Computed values

Within r2SCAN+rVV10, Au2I3Tl in C2/m, No. 12 is found to have a volume of 38 Å³ per atom. Within HSE06+D3, P2Se6TbTl in P21, No. 4 (remark: 4f levels left out) is found to have a calculated least direct gap of 2.22 eV.